Calculated properties

We ran PBE on Au3 Cs1 Se2 (P-3m1, No. 164) and found that its computed smallest direct band-gap energy Eg,dir is 2.42 eV.
We ran HSE06 on Ag1 As1 (P212121, No. 19) and found that its computed smallest direct band-gap energy Eg,dir is 0.75 eV.
We ran HSE06 on Be1 K4 N2 (R-3m, No. 166) and found that its computed smallest direct band-gap energy Eg,dir is 1.51 eV, its crystallographic density Dx is 2.15 g/cm3 and its signed distance to the hull of all other phases (positive above) is 361 meV/atom.
When Ga1 I3 Li1 (P21/m, No. 11) is calculated with PBE, the computed smallest direct band-gap energy Eg,dir is 2.29 eV.